| crystal | symmetry | system | functional | remark | result |
|---|---|---|---|---|---|
| Si (silicon) | Fd-3m | manganese on the silicon site at the undissociated screw dislocation, Burgers vector 1/2⟨110⟩, line along ⟨110⟩, core structure: glide set, reconstructed with a double period, one defect per 15.4 Å of line | r2SCAN | not checked against measurements | charge transition level ε(+1/0) in the bulk, relative to the VBM 0.17 eV; charge transition level ε(0/-1) in the bulk, relative to the VBM 0.51 eV |
| amorphous ternary oxide containing indium and gallium in a mole ratio of 2 to 1 | - | O atom (bonded to 2 In and 1 Ga; 3.48 Å from the defect) at an O vacancy holding one H (charge +1; as H on metal; the missing O was bonded to 2 In and 1 Ga; nearest metals Ga at 2.0 Å, In at 2.1 Å, In at 2.2 Å, In at 3.4 Å and In at 3.6 Å) | LAK on r2SCAN geometries | such values missed their lab check; a learned potential made the glass; includes a lasting rearrangement of the glass | ¹⁷O NMR quadrupolar coupling parameter C_Q 4.30 MHz |
| amorphous In-Ga oxide (In:Ga = 1:1) | - | O atom (bonded to 2 In and 1 Ga; 2.98 Å from the defect) at an O vacancy holding one H (charge -1; as H on metal; the missing O was bonded to 3 In and 1 Ga; nearest metals In at 1.6 Å, Ga at 1.7 Å, In at 2.4 Å, In at 2.4 Å and Ga at 3.6 Å) | LAK on r2SCAN geometries | such values missed their lab check; a learned potential made the glass; metals trap two of the electrons, and in HSE06 such forms are almost never as stable as charge +1 | ¹⁷O NMR quadrupolar coupling parameter C_Q 4.87 MHz |
| fivefold-coordinated site on ScF3(100) | - | reaction Sc* + 3 F* + 3 H2O(g) → Sc vacancy + Sc(OH)3(g) + 3 HF(g) at a top Sc atom (originally bonded to 5 F), 1.62 nm² surface cell | ωB97M-V//r2SCAN+rVV10 | r2SCAN+rVV10 missed its lab check on which materials etch; includes a rearrangement of the surface; the vacancy's form may be peculiar to r2SCAN+rVV10 | ΔE_rxn per atom removed (overall reaction) 7.24 eV |
| bare Cu(111) | - | C atom (bonded to 3 H and N; one of 6 alike) of intact adsorbed P(NMe2)3, coverage 1.14 per nm² | r2SCAN on r2SCAN+rVV10 geometries | - | ground-state q_Bader(C) 0.33 e; range (max − min) of C 1s shifts over like atoms in the initial-state approximation 0.28 eV |
| SiCl3F on Si-terminated ZrSi2(021) (cell axes c < a < b) | - | - | optB88-vdW//rev-vdW-DF2 | the same calculation in rev-vdW-DF2 missed its lab check | energy of adsorption (negative = exothermic) -0.46 eV; reaction energy of formation from gaseous HF, SiH4, HCl and H2 -4.22 eV |
| Al(111) (clean surface) | - | C atom (in C6O5W; bonded to W, and to 3 Al of the surface) of reacted W(CO)6 (split into C6O5W (on Al) and O (on Al)), 0.91 nm⁻² coverage | r2SCAN on r2SCAN+rVV10 geometries | other products may be lower | ground-state q_Bader(C) -2.46 e; Bader charge on core-ionised C, counting the hole's positive charge -2.25 e; Bader electrons gained by the adsorbate upon core-hole creation (overestimates the charge transfer) 0.74 |
| GaF3 (bulk) | R-3c | etch reaction GaF3(s) + 2 N2H4(g) → GaF3(N2H4)2(g) | r2SCAN+rVV10 | - | ΔE_rxn per atom removed (overall reaction) -0.03 eV |
| Sn (tin) | I41/amd | tI4 white-tin structure, shear on (010) along [100], others relaxed | PBEsol | the structure may change to another form before the highest stress | Cauchy shear stress τ under 15.8% shear deformation 1.97 GPa; Cauchy shear stress τ under 17.5% shear deformation 1.86 GPa |
| amorphous mixed oxide of indium, gallium and zinc in the atomic proportions 4:1:1 | - | O atom (bonded to 3 In and 1 Zn; 3.44 Å from the defect) at interstitial H (charge -1; as a hydroxyl; nearest metals In at 2.6 Å, In at 2.7 Å, In at 2.7 Å, In at 3.0 Å and In at 3.1 Å) | LAK on r2SCAN geometries | such values missed their lab check; a learned potential made the glass; it may ionize in a larger cell; metals trap two of the electrons, and in HSE06 such forms are almost never as stable as charge +1; the sign means little, as η is near 1 | ¹⁷O NMR quadrupolar coupling parameter C_Q -1.65 MHz |
| ZrO2:(La,Ta) in the polar Pca2₁ phase, on 6.25% and 6.25% of cation sites respectively | - | (001) film, equibiaxial strain -2%, one SQS realization (Zr28La2Ta2O64), lowest unconstrained path found for polarization switching in 32 f.u. | HSE06 on r2SCAN+rVV10 geometries | - | calculated E_gap (at the transition state) 5.19 eV |
| VSi2 | P6222 | C migration by the interstitial mechanism, in the slowest direction, along [001] | PBEsol + harmonic transition-state theory on rescaled r2SCAN geometries and vibrations | not checked against measurements; reaching this path from the most stable site may cost more | log₁₀ D (D in m²/s) at 100 °C -23.6; log₁₀ D (D in m²/s) at 400 °C -15.6; log₁₀ D (D in m²/s) at 800 °C -11.9; Arrhenius activation energy E_a of diffusion at 400 °C 1.34 eV; common logarithm of the diffusion frequency factor D₀ in m²/s at 400 °C -5.6 |